S_i at the fcc Cu asymmetric Σ75 (3 4̄ 0)/(2 1̄1 10) GB (52.2° misorientation), number 57 of 62 candidate sites, most stable first, ranked by a machine-learned force field, solute areal density 1.04 nm⁻² by r²SCAN (remark: it moved off that site as it relaxed; may depend on the cell's size) -> shortest S-Cu distance 2.27 Å, Bader charge of the S solute -0.81 e, Voronoi volume of the S solute 12.1 Å³